DFT results

Rb2LiCrI6 [P-3m1, No. 164] (biaxially strained by -1.5% in the (0001) plane) was studied in DFT-PBEsol, where its relative change in the (0001) interplanar spacing equals 0.392 %.
LiCuIn2Se2S2 [C2, No. 5] was studied in DFT-PBEsol, where its hole effective mass (harmonic mean over directions) equals 0.305 m0.
CdHg3Zn3Se7 [R3m, No. 160] was studied in DFT-r2SCAN, where its strong-absorption onset (α = 10 μm⁻¹) equals 2.115 eV, its R at 589 nm equals 26.14 %, its RI at 589 nm equals 3.013, its imaginary part of the refractive index at 589 nm equals 0.462, its RI at 193 nm equals 1.774 and its imaginary part of the refractive index at 193 nm equals 1.705.
Within PET-OMat-S+D3(BJ) (machine-learned potential), MgGeN2 [R-3m] (+0.5% uniaxial strain along [1-100]) is found to have a volume of 9.4 Å^3/atom.